Simulation summary

| Formula | Symmetry | Case | Method | Remark | Surface energy per unit area [J m⁻²] |
|---|---|---|---|---|---|
| ZrRe$_{2}$ | R$\bar{3}$m | (10$\bar{1}$4) surface | DFT-r2SCAN | - | 2.97 |
| KLiSiAs$_{2}$ | Fddd | (0 1 3) surface | DFT-r2SCAN | - | 0.34 |
| CeTaC$_{2}$ | Pnma | (0 0 1) surface | DFT-r2SCAN | - | 2.02 |
| In$_{4}$SnBi$_{4}$ | I4/m | (1 1 0) surface | r2SCAN+rVV10 | - | 0.29 |
| PaCuSi | P6$_{3}$/mmc | (0001) surface | DFT-r2SCAN | - | 2.11 |
| MnCoB$_{2}$ | Amm2 | (1 1 3) surface | DFT-r2SCAN | - | 2.35 |
| AcB$_{2}$C | R$\bar{3}$m | (10$\bar{1}$1) surface | DFT-r2SCAN | - | 1.08 |
| rhombohedral GeTe | - | (01$\bar{1}$2) surface | DFT-r2SCAN | - | 0.22 |
| TaNi$_{5}$Be$_{2}$ | P4/nmm | (1 1 3) surface, nonmagnetic calculation | DFT-r2SCAN | - | 2.66 |
| RbCuAu$_{4}$ | P$\bar{6}$m2 | (10$\bar{1}$0) surface | DFT-r2SCAN | - | 0.69 |
| BaLaZr$_{3}$Os$_{2}$SnS | P4/nmm | (0 0 1) surface | DFT-r2SCAN | - | 0.37 |
| Ni$_{2}$Cu$_{2}$Zn$_{3}$Ge | Pn$\bar{3}$m | (1 1 0) surface, nonmagnetic calculation | DFT-r2SCAN | - | 1.25 |
| Ta$_{2}$WN$_{5}$ | C2/m | (2 0 $\bar{3}$) surface | DFT-r2SCAN | - | 1.01 |
| KBC$_{7}$ | P$\bar{6}$m2 | (0001) surface | r2SCAN+rVV10 | - | 0.48 |
| Cs$_{3}$BAs$_{2}$ | C2/c | (0 1 0) surface | r2SCAN+rVV10 | - | 0.26 |
| Mg$_{8}$TcSn$_{7}$Sb$_{16}$ | P$\bar{4}$ | (1 0 0) surface | r2SCAN+rVV10 | - | 0.60 |
| Zn$_{2}$AuAlS$_{4}$ | R$\bar{3}$m | (11$\bar{2}$6) surface | DFT-r2SCAN | - | 0.54 |
| inverse spinel MgGa$_{2}$O$_{4}$ | Imma | (0 1 0) surface | DFT-r2SCAN | - | 1.85 |
| LiCdZnTe$_{3}$ | P$\bar{3}$m1 | (11$\bar{2}$1) surface | r2SCAN+rVV10 | - | 0.26 |
| Gd3NSe3 | Pnma | (101) surface | r2SCAN+rVV10 | - | 0.69 |
| W$_{2}$ReGa | P4/nmm | (0 0 1) surface | DFT-r2SCAN | - | 1.63 |
| Mg$_{3}$CdV$_{4}$F$_{16}$ | Cmmm | (2 0 1) surface | r2SCAN+U | may be polar | 0.73 |
| Zr4Mn3Fe3Si2 | P-6m2 | (10-10) surface | DFT-r2SCAN | - | 2.14 |
| RbGa$_{4}$O(OH)$_{3}$F$_{8}$ | P1 | (0 0 1) surface | DFT-r2SCAN | - | 0.46 |
| Ho8Ga15Sb | P-6m2 | (11-22) surface | DFT-r2SCAN | - | 1.11 |
| CuGeO$_{3}$ | Pmmn | (1 0 1) surface | r2SCAN+U+rVV10 | - | 0.29 |
| Mo$_{3}$N$_{3}$H | P321 | (0001) surface | DFT-r2SCAN | - | 0.10 |
| Tl2WO4 | P-3m1 | (01-12) surface | r2SCAN+rVV10 | - | 0.28 |
| Al$_{2}$GeO$_{5}$ | Cc | (1 0 $\bar{1}$) surface | DFT-r2SCAN | may be polar | 1.72 |
| GdAg12Cd11Ga12AsTe35 | Cm | (11-1) surface | r2SCAN+rVV10 | - | 0.46 |
| Pt$_{8}$Cu$_{4}$Pb | I4/mmm | (1 0 0) surface | DFT-r2SCAN | - | 1.30 |
| TiIr | Cmcm | (001) surface | DFT-r2SCAN | - | 2.40 |